DFT results

Y5AgCdBi (Fmmm); r2SCAN meta-GGA; atomic volume 28.1 Å³/atom
KSc9Mg9B30 (P31m); r²SCAN+rVV10; average surface energy of the equilibrium crystal shape 0.76 J m-2; Wulff area ratio A_{hkl}/A_total for the dominant form 77 %; Wulff shape flatness 6.04; degree of elongation of the equilibrium particle shape 1; ECS sphericity 0.56; nanoparticle formation energy (size 5 nm) -0.414 eV per atom
CdI2-type SiS2; r²SCAN+D4; modulus of elasticity in shear 32 GPa; modulus of elasticity in tension 78 GPa
(31-1) monoclinic Mn5O8 surface (C2/m, no. 12); r2SCAN meta-GGA; specific surface energy 0.96 J m-2
tetragonal K8Tl3MgNbO3F12 (I4mm, no. 107); r2SCAN meta-GGA; ρ 4.36 g cm⁻³; E_hull (compound itself excluded from the hull) 36 meV atom⁻¹; cohesive energy 4.20 eV per atom
monoclinic HfZr4Ti2TcSe16 (C2/m, no. 12); r²SCAN+rVV10; ρ 5.70 g cm⁻³; E_hull (compound itself excluded from the hull) 48 meV atom⁻¹; cohesive energy 5.08 eV per atom
(0001) rhombohedral Cs2Cu3O4 surface (R-3m, no. 166); r²SCAN+U+rVV10; specific surface energy 0.21 J m-2
monoclinic CsBa2TcO6 (P2_1/c, no. 14); r2SCAN meta-GGA; modulus of elasticity in shear 25 GPa; modulus of elasticity in tension 66 GPa